Simulation summary

[r2SCAN meta-GGA] LiWIn26P26 [F-43m]: theoretical density = 4.73 g/cc, formation energy ΔEcp relative to the most competing phases = 161 meV atom⁻¹, cohesive energy per atom = 3.18 eV per atom
[r2SCAN meta-GGA] tetragonal yttrium scandium titanium germanide Y2ScTiGe2 [P42/mmc]: theoretical density = 5.16 g/cc, formation energy ΔEcp relative to the most competing phases = 13 meV atom⁻¹, cohesive energy per atom = 4.94 eV per atom, density of states at the Fermi level = 0.60 per eV per atom